Computed values

formula  symmetry  system  method  remark  electron effective mass m* [m0]
CdAlCl4  P-1  sheet, 2 layers  HSE06+D3  -  0.83
MgZnSi2Sb2As2  C2  -  mBEEF  -  0.18
InTiF5  Imm2  -  HSE12  doubtful  3.14
ordered Cu2ZnSiTe0.5Se3.5  P1, no. 1  -  DFT-r2SCAN  -  0.12